Simulation summary

We ran r2SCAN meta-GGA on Ca₂MgO₈V₂ [R3̄m] and found that its median photon energy of the optical transitions is 7.458 eV.
We ran MGGAC on the (100) AuRb₃Sn₄ surface [Pmmn] (10.6 Å film) and found that its calculated lowest direct band-gap energy E_dir is 0.281 eV.
We ran EAM (force field) on Co₂FeNi₄ [R3m] and found that its elastic stiffness c44 is 58.97 GPa, its ν (Hill average) is 0.320, its isotropic aggregate V_P is 5.439 km/s, its polycrystalline shear wave velocity is 2.798 km/s and its elastic Debye temperature θ_D is 418.7 K.
We ran TASK on a neutral sulfur-site vacancy (site 1 of 3) in Pt₄S₃Te₅ [P3m1] (36-atom cell) and found that its electronic density of states near the Fermi level (within about 0.4 eV) is 0.340 states/eV per atom.
When the (101) surface of SrNi4Sn2 [I4/mcm] (13.7 Å film) is calculated with DFT (PBEsol), the electronic density of states near the Fermi level (within about 0.2 eV) is 0.710 states/eV per atom.
When Ag₂GeHgSSe₃ [Cm] is calculated with r2SCAN+SOC (remark: doubtful: it includes the strain energy of another functional's geometry), the formation energy is -0.3 eV per atom.
When a neutral arsenic-site vacancy (site 3 of 3) in Al₅As₃In₂P₄ [R3m] (42-atom cell, from the pure elements) is calculated with PET-OMat-S (machine-learned potential), the energy of formation is 1.4 eV.
We ran DFT (PBEsol) on lanthanum incorporated on the barium sublattice in BaNiO₄Pd [Imma] (1 in 4) (remark: doubtful: the moment doesn't fit the electron count, so bands are partly filled on this k-mesh) and found that its calculated ε(lowest unoccupied) − ε(highest occupied) is 0.000 eV.
We ran r2SCAN meta-GGA on the (10-10) surface of Mn3Ni [P63/mmc] (12.8 Å film) and found that its mean nearest-neighbor separation is 2.354 angstrom, its film thickness t from the outermost nuclear positions is 11.27 angstrom and its shortest interatomic distance is 2.281 angstrom.
When the (001) Ir₂Lu₅ surface [C2/c] (3.5 Å film) is calculated with r2SCAN meta-GGA, the work function Φ is 2.7 eV.
We ran DFT-LDA on phosphorus incorporated on the sulfur sublattice (site 1 of 2) in S₃Sc₄Si [I4/mmm] (1 in 12) and found that its electronic density of states near the Fermi level (within about 0.4 eV) is 0.356 states/eV per atom.
When the (010) Ag₂GeHgS₃Se surface [Cm] (15.9 Å film) is calculated with HISS+SOC, the calculated lowest direct band-gap energy E_dir is 2.107 eV.